First-principles data

compound  case  functional  remark  result
a-InGaZnO₄  Ga atom (bonded to 4 O at 1.82 to 1.87 Å) (the higher in coupling of 2 such), defect-free, quenched sample 7  DFT (r2SCAN)  such values missed their lab check; a learned potential made the glass; the sign means little, as η is near 1  ⁷¹Ga C_Q 15.4 MHz; quadrupolar asymmetry 0.97
a-Ga₂O₃  Ga atom (bonded to 6 O at 1.93 to 2.24 Å), defect-free, quenched sample 2  HSE06 on r2SCAN geometries  such values missed their lab check; a learned potential made the glass  ⁷¹Ga C_Q -10.4 MHz